According to HSE12s, a neutral Mo-on-Ti antisite (next to 11 Mo and 3 Ti) in Ti3Mo13 in Amm2 (32-atom cell) has an electronic DOS in a window of about ±0.4 eV centered on the Fermi energy of 0.504 states/eV per atom.
According to BEEF-vdW, tetragonal ordered Co₅Mo₀.₅W₀.₅Si₄ in I4/mmm has an electronic DOS in a window of about ±0.4 eV centered on the Fermi energy of 0.627 states/eV per atom, a spin polarization around the Fermi energy of -2.98 % and a largest local magnetic moment (spin contribution) of 0.539 μ_B.
According to DFT-PBEsol, monoclinic CaCuGa₂Sn in C2 has an electronic DOS in a window of about ±0.4 eV centered on the Fermi energy of 0.222 states/eV per atom.
According to hybrid DFT (HSE06), Fe-site Ru (site 1 of 5) in hexagonal Mn₂Fe₉Co in P-6m2 (3.7% Ru substitution) (remark: not the ground state) has an electronic DOS in a window of about ±0.4 eV centered on the Fermi energy of 0.421 states/eV per atom and a spin polarization around the Fermi energy of -44.45 %.
According to r2SCAN+rVV10, Hf-site Ta in monoclinic Hf₂Zr₃TiN₆ in C2/m (sublattice concentration 1/6) has an electronic DOS in a window of about ±0.4 eV centered on the Fermi energy of 0.361 states/eV per atom.
At the r2SCAN+D3(BJ) level, V6Ge2P in P31m shows an electronic DOS in a window of about ±0.4 eV centered on the Fermi energy of 0.828 states/eV per atom.
At the DFT (r2SCAN) level, orthorhombic W₄Re₃MoSn₄ in Amm2 shows an electronic DOS in a window of about ±0.4 eV centered on the Fermi energy of 0.382 states/eV per atom and an E_mix (ref. WMoSn and WReSn, both I4/mmm) of -7.221 meV/atom.
According to r2SCAN+SOC, tetragonal Sc₃Pd₂Ni in P4/mmm has an electronic DOS in a window of about ±0.4 eV centered on the Fermi energy of 0.641 states/eV per atom.
At the optB88-vdW level, monoclinic Mo₉Pt₂Ag in P2/m shows an electronic DOS in a window of about ±0.4 eV centered on the Fermi energy of 0.793 states/eV per atom.
At the HISS level, a neutral Zn vacancy in hexagonal Zn₂In₃ in P6₃/mmc (30-atom supercell) shows an electronic DOS in a window of about ±0.4 eV centered on the Fermi energy of 0.334 states/eV per atom.
According to hybrid DFT (HSE06), a neutral Ag vacancy (site 2 of 5) in tetragonal Ag₁₂InSn₃ in P4/mmm (32-atom supercell) has an electronic DOS in a window of about ±0.4 eV centered on the Fermi energy of 0.297 states/eV per atom.
According to DFT (r2SCAN), a neutral Sr vacancy in rhombohedral SrPd₂Bi in R-3m (32-atom supercell) has an electronic DOS in a window of about ±0.4 eV centered on the Fermi energy of 0.481 states/eV per atom.
At the hybrid DFT (HSE06) level, a neutral Zn vacancy in tetragonal Y₃Zn₂Ga in P4/mmm (24-atom supercell) shows an electronic DOS in a window of about ±0.4 eV centered on the Fermi energy of 0.614 states/eV per atom.
According to DFT-PBEsol, the neutral H interstitial in rhombohedral ordered Al₀.₅Ga₀.₅ in R-3m (-1.5% biaxial strain in the (0001) plane (cubic {111}), 32-atom supercell) has an electronic DOS in a window of about ±0.4 eV centered on the Fermi energy of 0.387 states/eV per atom.
At the hybrid DFT (HSE06) level, Sr-site K (site 1 of 2) in tetragonal Sr₂CuO₂ClBr in I4mm (sublattice concentration 1/10) shows an electronic DOS in a window of about ±0.4 eV centered on the Fermi energy of 0.117 states/eV per atom.
According to r2SCAN+SOC, Co-site Pt in trigonal Co₂AlSi₂ in P-3m1 (sublattice concentration 1/12) has an electronic DOS in a window of about ±0.4 eV centered on the Fermi energy of 0.273 states/eV per atom.
At the hybrid DFT (HSE06) level, Si-site Ga (next to 1 Hf, 3 Ni, 1 Si and 4 Zr) in monoclinic Hf₂ZrNi₂Si₃ in C2/m (8.33% Ga substitution) shows an electronic DOS in a window of about ±0.4 eV centered on the Fermi energy of 0.372 states/eV per atom.
According to N12, tetragonal BaRhIrSn₂ in I-4m2 has an electronic DOS in a window of about ±0.4 eV centered on the Fermi energy of 0.522 states/eV per atom.
At the DFT (r2SCAN) level, cubic In₃S₄ in Fd-3m shows an electronic DOS in a window of about ±0.4 eV centered on the Fermi energy of 0.329 states/eV per atom, a shear modulus (VRH average) of 10.64 GPa, a modulus of elasticity (Hill average) of 30.23 GPa, a C11 of 70.48 GPa, a C12 of 59.69 GPa and a C44 of 16.73 GPa.
At the DFT-PBEsol level, Ca-site Y (site 1 of 2) in tetragonal ordered CaIn₀.₅Ga₀.₅N in P4mm (sublattice concentration 1/8) (remark: doubtful) shows an electronic DOS in a window of about ±0.4 eV centered on the Fermi energy of 0.109 states/eV per atom.
At the WC level, orthorhombic ordered Hf₁.₅Zr₁.₅In₄ in Amm2 shows an electronic DOS in a window of about ±0.4 eV centered on the Fermi energy of 0.661 states/eV per atom.
At the AM05 level, N-site Se in hexagonal HfN in P6₃/mmc (sublattice concentration 1/24) shows an electronic DOS in a window of about ±0.4 eV centered on the Fermi energy of 0.256 states/eV per atom.
At the SOGGA level, Si-site Ge in orthorhombic YCuSi in Pmmm (sublattice concentration 1/8) shows an electronic DOS in a window of about ±0.4 eV centered on the Fermi energy of 0.511 states/eV per atom.
At the DFT-PBEsol level, Ir2SnB2 in I4/mmm shows an electronic DOS in a window of about ±0.4 eV centered on the Fermi energy of 0.320 states/eV per atom.